RPBE on rescaled r2SCAN geometries predicts that an unsupported 1.04-nm-thick nanosheet with (100) faces, made of RuAl (Pm-3m) (7 atomic layers, Al-terminated on both sides, ordered H adlayer of 5.6 atoms/nm² on the top surface, T = 300 K, transport along [010]) (remark: not checked against measurements) has a ballistic conductance per width of 10.4 G₀/nm, a ballistic conductance per cross-sectional area of 0.762 ×10¹⁵ S/m², a ratio to the bulk's ballistic conductance per area of 0.614, a ratio to the bulk's conductivity (at the same constant relaxation time) of 0.507 and a ratio to the clean film's ballistic conductance (along the same crystal direction) of 1.02.

PBEsol on rescaled r2SCAN geometries gives an unsupported 0.78-nm-thick nanosheet with (001) faces, made of MoSi2 (I4/mmm) (6 atomic layers, Si termination top and bottom, bulk-truncated d_12(Si–Mo) = 1.29 Å, ordered F adatoms (9.7 nm⁻²) on the top face only, 300 K, I ∥ [110]) (remark: not checked against measurements) a ballistic conductance per width (Fermi level shifted by -0.2 eV) of 4.79 G₀/nm, a ballistic conductance per width (Fermi level shifted by -0.1 eV) of 4.83 G₀/nm, a ballistic conductance per width (Fermi level shifted by +0.1 eV) of 7.52 G₀/nm and a ballistic conductance per width (Fermi level shifted by +0.2 eV) of 5.59 G₀/nm.

PBEsol + non-self-consistent spin-orbit coupling on rescaled r2SCAN geometries predicts that an unsupported 0.39-nm-thick nanosheet with (001) faces, made of WSi2 (I4/mmm) (atomic layers: 3, termination: Si on W (both faces), unrelaxed first interlayer spacing: 1.29 Å, temperature: 300 K, current direction: [110]) (remark: not checked against measurements; a lower magnetic state may have been missed) has a ballistic conductance per width (Fermi level shifted by -0.2 eV) of 6.05 G₀/nm, a ballistic conductance per width (Fermi level shifted by -0.1 eV) of 6.37 G₀/nm, a ballistic conductance per width (Fermi level shifted by +0.1 eV) of 4.45 G₀/nm and a ballistic conductance per width (Fermi level shifted by +0.2 eV) of 4.63 G₀/nm.

RPBE on rescaled r2SCAN geometries gives an unsupported 0.64-nm-thick nanosheet with (100) faces, made of Mo2N (I41/amd) (3 monolayers, 300 K, transport along [010]) (remark: not checked against measurements) a ballistic conductance per width of 5.79 G₀/nm, a ballistic conductance per cross-sectional area of 0.697 ×10¹⁵ S/m², a ratio to the bulk's ballistic conductance per area of 0.756 and a ratio to the bulk's conductivity (at the same constant relaxation time) of 0.778.

PBEsol on rescaled r2SCAN geometries gives an unsupported 0.74-nm-thick nanosheet with (10-10) faces, made of VSi2 (P6222) (11-layer slab, Si-terminated on both sides, outermost Si–Si interlayer spacing 0.64 Å before relaxation, transport along [0001] at 300 K) (remark: not checked against measurements) a ballistic conductance per width (Fermi level shifted by -0.2 eV) of 3.48 G₀/nm, a ballistic conductance per width (Fermi level shifted by -0.1 eV) of 3.25 G₀/nm, a ballistic conductance per width (Fermi level shifted by +0.1 eV) of 4.11 G₀/nm and a ballistic conductance per width (Fermi level shifted by +0.2 eV) of 3.68 G₀/nm.

PBEsol on rescaled r2SCAN geometries gives an unsupported 0.52-nm-thick nanosheet with (100) faces, made of NbAs (I41md) (3 monolayers, 300 K, transport along [010]) (remark: not checked against measurements) a ballistic conductance per width of 3.02 G₀/nm, a ballistic conductance per cross-sectional area of 0.454 ×10¹⁵ S/m², a ratio to the bulk's ballistic conductance per area of 8.36, a ratio to the bulk's conductivity (at the same constant relaxation time) of 3.40 and a share of the ballistic conductance in the majority spin channel of 51 %.

RPBE on rescaled r2SCAN geometries gives an unsupported 0.92-nm-thick nanosheet with (111) faces, made of Al (Fm-3m) (4 monolayers, 300 K, transport along [10-1]) (remark: not checked against measurements) a ballistic conductance per width (Fermi level shifted by -0.2 eV) of 14.7 G₀/nm, a ballistic conductance per width (Fermi level shifted by -0.1 eV) of 15.6 G₀/nm, a ballistic conductance per width (Fermi level shifted by +0.1 eV) of 16.1 G₀/nm and a ballistic conductance per width (Fermi level shifted by +0.2 eV) of 16.3 G₀/nm.

PBEsol gives an unsupported 0.45-nm-thick nanosheet with (111) faces, made of Pt (Fm-3m) (2 monolayers, 300 K, transport along [1-21]) (remark: not checked against measurements) a ballistic conductance per width of 11.8 G₀/nm, a ballistic conductance per cross-sectional area of 2.02 ×10¹⁵ S/m², a ratio to the bulk's ballistic conductance per area of 0.931 and a ratio to the bulk's conductivity (at the same constant relaxation time) of 0.868.